Simulation summary

| Crystal | Symmetry | Theory | Computed energy band gap [eV] | measured |
|---|---|---|---|---|
| tetragonal LiRbS | No. 129 | HSE06@PBE | 3.8 | - |
| β-trimagnesium diarsenide | No. 164 | GW (G0W0@PBEsol) | 1.3 | Mg3As2 (cubic, Ia-3): band gap = 2.6 eV |